First-principles data

ωB97M-V//ωB97X-D3(BJ) run on reaction SeO₂(OH)(g) + e⁻ → SeO₂(g) + OH⁺(g) + 2e⁻ (remark: not checked against measurements) finished: thermodynamic threshold energy at 0 K = 14.02 eV
r2SCAN-D4//ωB97X-D3(BJ) run on Cl⁻ formation from gaseous WCl₅(NCO) by electron-induced ion-pair dissociation, leaving WCl₄(NCO)⁺ (remark: not checked against measurements) finished: thermodynamic threshold energy at 0 K = 7.07 eV
r2SCAN-D4//ωB97X-D3(BJ) run on the gas-phase dissociative ionization e⁻ + Rh(CO)3(NO) → Rh(CO)3⁺ + NO + 2 e⁻ (remark: not checked against measurements) finished: thermodynamic threshold energy at 0 K = 9.66 eV
r2SCAN-D4//ωB97X-D3(BJ) run on gas-phase ion-pair formation e⁻ + Rh(hfac)(C2H4)2 → Rh(C2H4)2⁺ + hfac⁻ + e⁻, hfac: hexafluoroacetylacetonato (remark: not checked against measurements; a ground state's spin is unsure) finished: thermodynamic threshold energy at 0 K = 7.05 eV
ωB97M-V//ωB97X-D3(BJ) run on the gas-phase dissociative electron attachment e⁻ + HfCl3(NMe2) → HfCl3⁻ + NMe2 (remark: not checked against measurements) finished: thermodynamic threshold energy at 0 K = 2.87 eV
PBE0-D3(BJ)//ωB97X-D3(BJ) run on gas-phase dissociative electron attachment e⁻ + GaMe3(CO) → GaMe2(CO) + CH3⁻ (remark: not checked against measurements) finished: thermodynamic threshold energy at 0 K = 2.78 eV
r2SCAN-D4//ωB97X-D3(BJ) run on gas-phase dissociative ionization e⁻ + Hf(MeCp)(NMe2)2 → Hf(NMe2)2⁺ + MeCp + 2 e⁻ (remark: not checked against measurements) finished: thermodynamic threshold energy at 0 K = 9.75 eV
PBE0-D3(BJ)//ωB97X-D3(BJ) run on the gas-phase ion-pair formation e⁻ + PH2(tBu) → PH2⁻ + tBu⁺ + e⁻ (remark: not checked against measurements) finished: thermodynamic threshold energy at 0 K = 8.21 eV
CCSD(T)//ωB97X-D3(BJ) run on the gas-phase dissociative ionization e⁻ + CrO2I2 → CrOI2 + O⁺ + 2 e⁻ (remark: not checked against measurements; some of this molecule's thresholds have a large triples correction; spin-contaminated) finished: thermodynamic threshold energy at 0 K = 18.19 eV
B2GP-PLYP-D3(BJ)//ωB97X-D3(BJ) run on the gas-phase dissociative electron attachment e⁻ + NH2Cl → NHCl + H⁻ (remark: not checked against measurements) finished: thermodynamic threshold energy at 0 K = 3.29 eV
B2GP-PLYP-D3(BJ)//ωB97X-D3(BJ) run on gas-phase dissociative electron attachment e⁻ + Ru(MeCp) → Ru⁻ + MeCp (remark: not checked against measurements; an atom's spin-orbit lowering may be too small) finished: thermodynamic threshold energy at 0 K = 2.55 eV
CCSD(T)//ωB97X-D3(BJ) run on the gas-phase ion-pair formation e⁻ + GaMe3(AsH3) → GaMe2(AsH3)⁺ + CH3⁻ + e⁻ (remark: not checked against measurements) finished: thermodynamic threshold energy at 0 K = 8.50 eV
r2SCAN-D4//ωB97X-D3(BJ) run on gas-phase DEA channel Ge(SiH₃)₃ + e⁻ → Ge(SiH₃)₂ + SiH₃⁻ (remark: not checked against measurements) finished: thermodynamic threshold energy at 0 K = 1.16 eV
PBE0-D3(BJ)//ωB97X-D3(BJ) run on Cl-atom loss on electron ionization of gaseous IrClBr₃ (products: IrBr₃⁺ + Cl + 2 e⁻) (remark: not checked against measurements; a ground state's spin is unsure) finished: thermodynamic threshold energy at 0 K = 11.33 eV
B2GP-PLYP-D3(BJ)//ωB97X-D3(BJ) run on gas-phase dissociative electron attachment e⁻ + CuCp(CO) → CuCp⁻ + CO (remark: not checked against measurements; a structure keeps a stray imaginary mode) finished: thermodynamic threshold energy at 0 K = 1.40 eV
B2GP-PLYP-D3(BJ)//ωB97X-D3(BJ) run on gas-phase dissociative electron attachment e⁻ + 2-C5F8 → C2F5⁻ + CF3CC, parent molecule: octafluoro-2-pentyne (remark: not checked against measurements) finished: thermodynamic threshold energy at 0 K = 3.50 eV
ωB97M-V//ωB97X-D3(BJ) run on gas-phase dissociative electron attachment e⁻ + Sn(NEtMe)2 → Sn(NEtMe)⁻ + NEtMe (remark: not checked against measurements) finished: thermodynamic threshold energy at 0 K = 1.89 eV
PBE0-D3(BJ)//ωB97X-D3(BJ) run on gas-phase negative ion formation via e⁻ + ZnCl(NC₄H₈) → Zn(NC₄H₈)⁻ + Cl, ligand: pyrrolidino (remark: not checked against measurements) finished: thermodynamic threshold energy at 0 K = 3.18 eV
CCSD(T)//ωB97X-D3(BJ) run on gas-phase dissociative ionization e⁻ + Hf(NMe2)(OMe) → Hf(NMe2)⁺ + OCH3 + 2 e⁻ (remark: not checked against measurements; spin-contaminated) finished: thermodynamic threshold energy at 0 K = 11.21 eV
r2SCAN-D4//ωB97X-D3(BJ) run on the gas-phase dissociative electron attachment e⁻ + RhCp(C2Me2)(CO) → Rh(C2Me2)(CO) + Cp⁻, C2Me2: 2-butyne (remark: not checked against measurements) finished: thermodynamic threshold energy at 0 K = 1.63 eV
r2SCAN-D4//ωB97X-D3(BJ) run on the gas-phase dissociative electron attachment e⁻ + C2F5COF → C2F5⁻ + FCO, parent molecule: pentafluoropropionyl fluoride (remark: not checked against measurements) finished: thermodynamic threshold energy at 0 K = 1.79 eV
r2SCAN-D4//ωB97X-D3(BJ) run on reaction TiF₃(OH)(g) + e⁻ → TiF₃(g) + OH⁺(g) + 2e⁻ (remark: not checked against measurements) finished: thermodynamic threshold energy at 0 K = 17.76 eV
r2SCAN-D4//ωB97X-D3(BJ) run on Cl⁻ formation from gaseous NiOCl by electron-induced ion-pair dissociation, leaving NiO⁺ (remark: not checked against measurements) finished: thermodynamic threshold energy at 0 K = 9.48 eV
r2SCAN-D4//ωB97X-D3(BJ) run on gas-phase dissociative ionization e⁻ + i-C3F7OCH3 → CH3OCFCF3⁺ + CF3 + 2 e⁻, parent molecule: heptafluoroisopropyl methyl ether finished: thermodynamic threshold energy at 0 K = 10.97 eV